Calculated properties

At the DFT-LDA level, IrAl₃ (space group No. 63) shows a density of electronic states g(E) within roughly 0.2 eV on either side of the Fermi level of 0.223 states/eV per atom.
At the DFT (PBEsol) level, the (10-10) surface plane of La₃ZnAl₃Si₂ (space group No. 189) (18.7 Å film) shows a density of electronic states g(E) within roughly 0.2 eV on either side of the Fermi level of 0.398 states/eV per atom.
According to LDA+SOC, the (0 0 1) surface plane of VMo (space group No. 227) (10.6 Å film) has a density of electronic states g(E) within roughly 0.2 eV on either side of the Fermi level of 1.163 states/eV per atom, a maximum spin magnetic moment on a single atom of 1.443 Bohr magnetons and a maximum magnitude of the site-projected orbital moment of 0.060 Bohr magnetons.
At the HISS level, Sc₂SbTe (space group No. 166) shows a density of electronic states g(E) within roughly 0.2 eV on either side of the Fermi level of 0.399 states/eV per atom and a Fermi velocity averaged over the Fermi surface of 6.269 10⁵ m/s.